rhodium (space group Fm-3m), under uniaxial tension along [221], all other stress components relaxed
functional: r2SCAN
true tensile stress (at 1% tensile strain): 4.38 GPa
true tensile stress (at 2.5% tensile strain): 10.2 GPa
true tensile stress (at 5% tensile strain): 17.8 GPa
true tensile stress (at 7.5% tensile strain): 22.3 GPa

monoclinic HfO2 (space group P21/c), Ti on Hf's site next to interstitial F, charge -2, spin 1/2, about C1 symmetry, nucleus: O with 1 Ti at 1.99 Å and 2 Hf at 2.01 to 2.02 Å, 1.99 Å from the atom with the most spin
functional: PBEsol on HSE06 geometries
isotropic ¹⁷O hyperfine coupling a: 5.24 MHz
axial ¹⁷O hyperfine coupling b (A∥ = a + 2b): -2.25 MHz
quadrupole coupling eQVzz/h of ¹⁷O: 1.79 MHz
net spin on the atom (in its Voronoi cell): 0.019 electrons

a-InGaZnO (In:Ga:Zn = 2:3:1), O atom (bonded to 2 In and 1 Zn; 3.68 Å from the defect) at interstitial H (charge -1; as a hydroxyl; nearest metals Ga at 2.3 Å, Zn at 2.5 Å, Zn at 2.8 Å, Ga at 2.9 Å and In at 2.9 Å)
functional: HSE06 on r2SCAN geometries
remark: such values missed their lab check; a learned potential made the glass; it may ionize in a larger cell; metals trap two of the electrons, and in HSE06 such forms are almost never as stable as charge +1
quadrupole coupling C_Q of ¹⁷O: 5.22 MHz

β-Si3N4(0001) with 6.0 NH2 and 6.0 NH per nm², band of the Si-N stretch of NH2 bonded to Si (mixed with the motion of the slab's own bonds; the lower in wavenumber of 2 such; one mode per cell) at the reacting site after the step Ru(dmbd)(CO)3 → Ru(dmbd)(CO)2* + CO (dmbd = 2,3-dimethylbutadiene), 1.5 nm² cell
functional: r2SCAN+rVV10
remark: the product may have lower forms
mean length of the stretching bonds: 1.747 Å
Cartesian force constant between the bond's two atoms (along the bond): 18.0 eV/Å²
share of the named motion in the band: 79 %

reaction MoH2(EtCp)2* → MoH2(cyclo[C(CHCH3)CHCHCHCH])(EtCp)* + H* on Mo(110) precovered with 9.1 NH per nm², simulation cell of 1.75 nm² in the surface plane
functional: harmonic transition-state theory on RPBE//rev-vdW-DF2
remark: the layer has a lower arrangement that the search missed; the layer rearranges into a higher form than its reference, and a lower one may exist; may be too fast, as any rise to the separated fragments isn't counted
log10 of the reaction probability per collision from the gas (300 °C, if the layer doesn't block it): -19.3

Si(110) with singly terminated top-layer atoms (0.8 per nm² carrying F instead of H, any others keeping H), recoil ejection of SiF from the surface, whole SiF group kicked along the outward surface normal, 3 Si–Si bonds to the surface, group's Si atom 1.31 Å below the topmost atom, 1.25 nm² cell, 0 K
functional: r2SCAN molecular dynamics
remark: not checked against measurements
outward kinetic energy left to the SiF once it has escaped (estimated after a recoil of 10.1 eV): 0.49 eV

monoclinic zirconia, F_O-F_i, charge +1, spin 1/2, on the O site with 3 Zr at a mean 2.09 Å, about C1 symmetry, nucleus: Zr with 7 O at 2.06 to 2.27 Å, 2.16 Å from the atom with the most spin
functional: DD-PBE0 on HSE06 geometries
remark: the isotropic part lacks core polarization
axial ⁹¹Zr hyperfine coupling b (A∥ = a + 2b): -0.53 MHz

isolated Pt adatom at the A-type step (square microfacet) of Ti(0001)
functional: transition-state theory on r2SCAN+rVV10 with PBEsol's prefactor
remark: this method missed its lab check on barriers; the search for paths was incomplete
rate per path of hopping along the step's foot (25 °C): 12000 s⁻¹
rate per path of hopping along the step's foot (100 °C): 540000 s⁻¹
rate per path of hopping along the step's foot (250 °C): 4.2e+07 s⁻¹
rate per path of hopping along the step's foot (400 °C): 4.7e+08 s⁻¹

amorphous In-Ga-O with In:Ga = 2:1, Ga atom (neighbours O at 1.88, 1.90, 1.95 and 2.18 Å; H at 1.68 Å; nearest metal In at 3.14 Å; 1.68 Å from the defect) at interstitial H (charge -1; as H on metal; nearest metals Ga at 1.7 Å, In at 1.9 Å, Ga at 3.0 Å, In at 3.2 Å and In at 3.4 Å)
functional: HSE06 on r2SCAN geometries
remark: such values missed their lab check; a learned potential made the glass; the structure isn't a minimum in HSE06; usually not the lowest form at this charge
quadrupole coupling C_Q of ⁷¹Ga: 28.0 MHz
field-gradient asymmetry η: 0.79

tantalum hemicarbide (space group P-3m1), Bi diffusion via vacancies, Ta sublattice, paired with V_Ta, rich limits at the elemental references or the onset of spontaneous vacancy formation, other compounds not considered
functional: PBEsol on r2SCAN geometries
remark: the same calculation in r2SCAN missed its lab check; diffusion in real samples may be far faster
activation energy of diffusion with equilibrium vacancies (Ta-rich): 8.58 eV
activation energy of diffusion with equilibrium vacancies (C-rich): 7.58 eV

amorphous Si52N56H16 (a model of Si-rich SiN:H at 13 at.% H concentration), reaction Si-H + H2 → Si-H + H2 of one molecule with one Si-H bond, one 1.49 Å bond chosen as representative, whose attacked Si has 1 H, 1 N and 2 Si neighbours and whose leaving H has 1 Si
functional: r2SCAN on r2SCAN+rVV10 geometries
remark: the same calculation in r2SCAN+rVV10 missed its lab check on reaction energies; the glass is a bond-switching model; an exchange, so it measures only a rearrangement of the glass
reaction energy (from the free gas and the empty glass, with the by-product removed to the gas, negative if favourable): 0.00 eV

cubic diamond (carbon), Mg_C-S_C, charge +1, spin 1/2, about C3v symmetry, nucleus: S with 3 C at 1.75 Å and 1 Mg at 2.16 Å, part of the defect, 2.52 Å from the atom with the most spin
functional: HSE06
remark: the isotropic part lacks core polarization
isotropic ³³S hyperfine coupling a: 281 MHz
axial ³³S hyperfine coupling b (A∥ = a + 2b): 16.7 MHz